When a Sn-on-Ta substitution in HfTaNb2C4 (space group #123) (site fraction 1/4) is calculated with DFT-PBE, the N(E) within ~0.4 eV of E_F is 0.313 states/eV per atom.